Compound	Case	Functional	Remark	Result
amorphous HfO2	one Ne atom, at one cell's bottleneck, in a ring of 5 Hf and 5 O atoms, centred 0.82 Å from the nearest atom of the undisturbed glass, closest contact Ne to O 2.18 Å	r²SCAN+rVV10	a learned potential made the glass; bonds of the glass change	hop distance over the barrier 3.5 Å; net displacement of the most displaced host atom in the barrier-crossing event 0.6 Å; hopping barrier for that one jump from its shallower minimum, using coarser settings 0.67 eV; saddle-point energy of that single hop relative to its lower-energy endpoint (lower-precision settings) 0.78 eV
imidazole adsorbed on bare θ-TaN(0001), ending in Ta	coverage 1.12 per nm², intact	vdW-DF2	the surface is metastable, as it has a lower form	shortest bond from adsorbate N to surface Ta 2.11 Å
Ag on Ta's site in amorphous Ru37Ta37N26	mean over sites	RPBE on r²SCAN geometries	not checked against measurements; a learned potential made the glass; some hops differ from the host atom's; only 2 sites gave a value; sites were chosen for an easy hop of the host's atom	binding energy with an adjacent tantalum vacancy, positive when binding is favorable -0.29 eV; relative activation energy for vacancy hopping vs Ta (barrier difference less binding) -0.96 eV
the gas-phase reaction V(NtBu)(OiPr)3 → V(NtBu)(OH)(OiPr)2 + propene	-	ωB97M-V//PBE0-D3(BJ)	not checked against measurements	ΔrH(298 K) 74.0 kJ/mol; Gibbs free energy of reaction at 298 K and 1 bar 15 kJ/mol; Gibbs free energy of reaction at 500 K and 1 bar -27 kJ/mol; Gibbs free energy of reaction at 700 K and 1 bar -70 kJ/mol